{"compound": "Ge2SnF8", "space_group": "C2/m", "method": "rev-vdW-DF2", "energy of formation [eV/atom]": -2.30}
{"compound": "hexagonal Mg3Y2Cu", "space_group": "P63/mmc", "method": "r2SCAN", "energy of formation [eV/atom]": -0.08}
{"compound": "kusachiite (Bi2CuO4)", "method": "SevenNet-l3i5 (machine-learned potential)", "remark": "not the ground state", "energy of formation [eV/atom]": -1.05}
{"compound": "orthorhombic Ru3Pd3Al5Ga", "space_group": "Cmm2", "method": "r2SCAN", "energy of formation [eV/atom]": -0.85}